{"compound": "tetragonal calcium wolframate", "system": "substitutional Fe impurity at the W site (Fe_W), x_Fe = 25%", "method": "HSE06 hybrid DFT", "lattice constant a [Å]": 5.215, "lattice constant c [Å]": 11.50, "mean distance from the doped site to its 4 nearest neighbours [Å]": 1.633, "change in volume per atom [%]": -0.975}
{"compound": "rhombohedral lithium hexafluorotantalate", "space_group": "R-3", "system": "substitutional Pb impurity at the Li site (Pb_Li), 1 of 4 replaced", "method": "r2SCAN meta-GGA", "lattice constant a [Å]": 5.178, "lattice constant c [Å]": 14.55, "mean distance from the doped site to its 6 nearest neighbours [Å]": 2.420, "change in volume per atom [%]": 9.080}
{"compound": "rhombohedral Zr3TaTe8", "space_group": "R-3m", "method": "r2SCAN+D3(BJ)", "lattice constant a [Å]": 7.787, "lattice constant c [Å]": 21.01, "density [g/cm³]": 6.662, "mean distance to the nearest neighbour [Å]": 2.850, "mean spacing of the layers [Å]": 7.004}
{"compound": "trigonal Bi2Sb4Te9", "space_group": "P3m1", "method": "r2SCAN+D3(BJ)", "lattice constant a [Å]": 4.315, "lattice constant c [Å]": 31.14}